Task: estimate the HSE06 on r2SCAN geometries result for interstitial W at the Lomer edge dislocation in Si (Fd-3m) (Burgers vector 1/2⟨110⟩, line along ⟨110⟩, glide plane (001), core structure: 5/7 ring, one defect per 15.4 Å of line) (remark: the same calculation in r2SCAN missed its lab check; the crystal between the cell's cores is strongly sheared).
Answer: defect–dislocation binding energy for q = 0, positive for attraction 1.20 eV